First-principles data

Sc2Ni2O7 (space group Fd-3m), nickel self-interstitial (Ni_i) / r2SCAN with HSE06 band edges (remark: further charges may be stable) / (+3/+4) transition level above the valence band 0.42 eV / (+3/+4) transition level below the conduction band 1.58 eV / (+2/+3) triple donor level above the valence band 0.75 eV
SrZn2As2 (space group P-3m1), interstitial H / HSE06 / (−1/+1) transition level above the valence band 0.45 eV / (−1/+1) transition level below the conduction band 0.70 eV
ZrHfO4 (space group P21), zirconium vacancy (V_Zr) / r2SCAN with HSE06 band edges / (0/+1) donor level above the valence band 1.06 eV / (0/+1) donor level below the conduction band 4.65 eV / (−1/0) acceptor level above the valence band 1.36 eV / (−1/0) acceptor level below the conduction band 4.34 eV / (−2/−1) double acceptor level above the valence band 1.71 eV / (−2/−1) double acceptor level below the conduction band 4.00 eV
chalcopyrite-ordered Ga2SbAs, hydrogen interstitial (H_i) / HSE06 / (−1/+1) transition level above the valence band 0.64 eV / (−1/+1) transition level below the conduction band 0.43 eV
As2Se3 (space group C2/m), arsenic vacancy (V_As), atomic position 4i: 0.12, 0, 0.43 / HSE06 (remark: further charges may be stable) / (−3/+1) transition level above the valence band 0.55 eV / (−3/+1) transition level below the conduction band 0.46 eV
BaSiO3 (space group P212121), N on O's site, site 4a at 0.18 0.28 0.54 / r2SCAN with HSE06 band edges / (0/+1) donor level above the valence band 0.88 eV
HgGa4As4Se (space group R3m), O on As's site, site 3a at 0 0 0.05 / HSE06 / (−1/+1) transition level above the valence band 0.77 eV / (−1/+1) transition level below the conduction band 0.21 eV
amorphous Si4O5N2, Cl on N's site, mean over sites / r2SCAN (remark: the same calculation in HSE06 failed its lab check in oxides; a learned potential made the glass) / (+1/+2) double donor level above the valence band 1.02 eV / (0/+1) donor level above the valence band 0.56 eV / (−1/0) acceptor level above the valence band 3.76 eV / (0/+2) transition level above the valence band 0.79 eV
BaZn3V2O10H2 (space group R-3m), hydrogen vacancy (Vac_H) / HSE06 (remark: further charges may be stable; By its imaginary polar vibration the perfect crystal would distort at 0 K, and these numbers are for the undistorted form) / (−1/+2) transition level above the valence band 1.14 eV / (−1/+2) transition level below the conduction band 3.52 eV
BiAgP2Se6 (space group R-3), hydrogen interstitial (H_i) / HSE06 / (−1/+1) transition level above the valence band 0.96 eV / (−1/+1) transition level below the conduction band 1.09 eV
MgCd3Te4 (space group I-42m), Gd on Cd's site, site 4d at 0 0.5 0.25 / r2SCAN+rVV10 with HSE06 band edges (remark: 4f levels left out) / (0/+1) donor level above the valence band 1.99 eV / (0/+1) donor level below the conduction band 0.02 eV
InNbO4 (space group C2/m), O vacancy, site 4i at 0.13 0 0.99 / DD-RSH-CAM / (−2/−1) double acceptor level above the valence band 5.37 eV / (−2/−1) double acceptor level below the conduction band 1.13 eV
Al2MgSiN4 (space group I-42m), gadolinium replacing magnesium (Gd_Mg) / r2SCAN with HSE06 band edges (remark: further charges may be stable; 4f levels left out) / (0/+1) donor level above the valence band 4.40 eV / (0/+1) donor level below the conduction band 0.08 eV
Li8Nb2O9 (space group P-1), Nb on Li's site, site 2i at 0.29 0.63 0.05 / r2SCAN with HSE06 band edges (remark: further charges may be stable) / (−2/−1) double acceptor level above the valence band 4.86 eV / (−2/−1) double acceptor level below the conduction band 0.08 eV
SnZnSbAs (space group Cc), niobium replacing tin (Nb_Sn) / DD-RSH-CAM / (−1/0) acceptor level above the valence band 0.34 eV / (−1/0) acceptor level below the conduction band 0.24 eV
laurionite-type PbOHI, carbon replacing oxygen (C_O) / r2SCAN with HSE06 band edges / (+3/+4) transition level above the valence band 0.19 eV
GaCuTeS (space group Cc), vanadium replacing copper / DD-RSH-CAM / (0/+1) donor level above the valence band 1.99 eV / (0/+1) donor level below the conduction band 0.00 eV
Sr3TeS2 (space group Immm), tellurium self-interstitial (Te_i) / DD-RSH-CAM / (+1/+2) double donor level above the valence band 0.33 eV / (0/+1) donor level above the valence band 0.64 eV / (0/+1) donor level below the conduction band 2.63 eV / (−2/0) transition level above the valence band 2.61 eV / (−2/0) transition level below the conduction band 0.66 eV
RuNbSb half-Heusler, nitrogen replacing antimony (N_Sb) / HSE06 (remark: further charges may be stable) / (+1/+2) double donor level above the valence band 0.08 eV / (+1/+2) double donor level below the conduction band 0.94 eV / (0/+1) donor level above the valence band 0.09 eV / (0/+1) donor level below the conduction band 0.93 eV / (−1/0) acceptor level above the valence band 0.56 eV / (−1/0) acceptor level below the conduction band 0.46 eV
cubic SnMg2, nitrogen replacing tin (N_Sn) / HSE06 / (0/+1) donor level above the valence band 0.05 eV / (0/+1) donor level below the conduction band 0.14 eV
scheelite-type yttrium vanadate, Mn-for-Y substitution / r2SCAN with HSE06 band edges / (+1/+4) transition level above the valence band 0.68 eV
1T-PtS2 (space group P-3m1), chlorine replacing sulfur (Cl_S) / DD-RSH-CAM (remark: further charges may be stable) / (0/+1) donor level above the valence band 0.59 eV / (0/+1) donor level below the conduction band 0.49 eV
CsAgHfTe3 (space group P21/m), Hf on Ag's site / HSE06 / (+1/+2) double donor level above the valence band 0.20 eV / (+1/+2) double donor level below the conduction band 0.57 eV / (0/+1) donor level above the valence band 0.72 eV / (0/+1) donor level below the conduction band 0.06 eV
BiSe2 (space group C2/m), hydrogen interstitial (H_i) / HSE06 / (−1/+1) transition level above the valence band 0.66 eV / (−1/+1) transition level below the conduction band 0.37 eV
wolframite-type TaScO4 (space group P2/c), tungsten replacing tantalum (W_Ta) / r2SCAN with HSE06 band edges / (−3/−2) triple acceptor level above the valence band 5.13 eV / (−3/−2) triple acceptor level below the conduction band 0.67 eV
Cu4SiP8 (space group I41/a), selenium replacing phosphorus (Se_P), at (0.09, 0.14, 0.37), Wyckoff 16f / DD-RSH-CAM / (0/+1) donor level above the valence band 1.29 eV / (0/+1) donor level below the conduction band 0.49 eV / (−1/0) acceptor level above the valence band 1.36 eV / (−1/0) acceptor level below the conduction band 0.42 eV
rock salt ScN, silicon replacing nitrogen (Si_N) / HSE06 / (+1/+2) double donor level above the valence band 0.46 eV / (+1/+2) double donor level below the conduction band 0.46 eV / (0/+1) donor level above the valence band 0.66 eV / (0/+1) donor level below the conduction band 0.26 eV / (−1/0) acceptor level above the valence band 0.90 eV / (−1/0) acceptor level below the conduction band 0.01 eV
BiSiSe3 (space group R-3), chlorine replacing selenium (Cl_Se) / DD-RSH-CAM / (−1/+1) transition level above the valence band 0.84 eV / (−1/+1) transition level below the conduction band 0.56 eV
RhSbS3 (space group Pnma), chlorine replacing sulfur (Cl_S), Wyckoff 4c, x = 0.17, y = 0.25, z = 0.49 / HSE06 (remark: further charges may be stable) / (−1/+1) transition level above the valence band 1.14 eV / (−1/+1) transition level below the conduction band 0.10 eV
amorphous GeO2, interstitial C, mean over sites / HSE06 (remark: this method failed its lab check; a learned potential made the glass; the carrier often lies away from the defect) / (−1/0) acceptor level above the valence band 5.02 eV / (−1/0) acceptor level below the conduction band 0.20 eV
theta-Al2O3, oxygen divacancy (V_O–V_O) / PBE0 / (0/+2) transition level above the valence band 3.81 eV / (−1/0) acceptor level above the valence band 6.78 eV
β-VAgO3 (space group Cm), carbon replacing oxygen (C_O), Wyckoff position 2a (0.43, 0, 0.85) / DD-RSH-CAM / (+3/+4) transition level above the valence band 0.35 eV